Simulation summary

Calculations on an O atom (bonded to 3 Ga; 3.16 Å from the defect) at an O vacancy (charge 0; the missing O was bonded to 1 In and 2 Ga; nearest metals Ga at 1.6 Å, Ga at 1.8 Å, In at 2.2 Å, Ga at 3.2 Å and Ga at 3.5 Å) in amorphous In-Ga oxide (In:Ga = 1:2) with DFT-r2SCAN (remark: such values missed their lab check; a learned potential made the glass) yield a ¹⁷O quadrupolar coupling constant C_Q of 4.51 MHz and an asymmetry ηQ of the quadrupole coupling tensor of 0.47.